Computed values

compound & space group & case & theory & remark & result \\
\hline
conversion of adsorbed Ru(acac)3 and adsorbed atomic oxygen into adsorbed Ru(CH$_{3}$C(O)CHC(CH$_{2}$)O)(acac)2 and adsorbed OH on Ru(10$\bar{1}$5) & - & acac: acetylacetonate & harmonic transition-state theory on rev-vdW-DF2 & this method missed its lab check on barriers & log₁₀(k$_{1}$/s⁻¹), forward step, per site with θ = 1 for each adsorbed reactant, T = 200 °C 1.1; log₁₀(k$_{1}$/s⁻¹), forward step, per site with θ = 1 for each adsorbed reactant, T = 300 °C 2.9; log₁₀(k$_{1}$/s⁻¹), forward step, per site with θ = 1 for each adsorbed reactant, T = 400 °C 4.1; log10 of the reverse reaction rate per site in s⁻¹ at unit coverages and 300 °C -1.2 \\
amorphous InGaZnO$_{4}$ generated with a cooling rate of 3 K/ps & - & Zn atom (bonded to 4 O; to 5 O without the defect; 3.50 Å from the defect) at an O vacancy holding two H (charge 0; as two H on metals; the missing O was bonded to 1 In, 1 Ga and 1 Zn; nearest metals Zn at 2.1 Å, In at 2.1 Å, Zn at 2.7 Å, Ga at 3.0 Å and Ga at 3.1 Å) & LAK on r²SCAN geometries & such values missed their lab check; a learned potential made the glass & QCC C_Q for Zn-67 13.5 MHz \\
nickel monosilicide & Pnma, No. 62 & unsupported (010) film with a thickness of 1.84 nm, made, slab of 11 atomic layers, ordered F adlayer (3.5 atoms/nm²) on the top surface & r²SCAN & not checked against measurements & adsorption energy per F atom relative to ½ F$_{2}$ (negative = bound, no ZPE) -4.46 eV \\
gas-phase DI channel e⁻ + SnClI → 2e⁻ + SnCl⁺ + I & - & - & CCSD(T)//ωB97X-D3(BJ) & not checked against measurements & thermodynamic energy threshold E$_{thr}$ at 0 K 9.81 eV \\